Mo(NtBu)2(NMe2)2 adsorbed on bare Co(0001), coverage 0.68 per nm², intact
functional: rev-vdW-DF2
remark: partly dissociated, with a bond stretched by over 18%
closest bonding distance of adsorbate Mo to surface Co: 2.28 Å

MoCl5 on clean CoSi2(111) with a Si-Co-Si trilayer termination, molecular adsorption, coverage 0.91 nm⁻²
functional: r2SCAN+rVV10
remark: at best metastable, as a reacted form is lower in r2SCAN+rVV10
closest bonding distance of adsorbate Mo to surface Co: 2.83 Å
closest bonding distance of adsorbate Mo to surface Si: 2.62 Å
closest bonding distance of adsorbate Cl to surface Si: 2.23 Å
closest bonding distance of adsorbate Cl to surface Co: 2.43 Å
maximum adsorption-induced Mo–Cl bond length change: 0.300 Å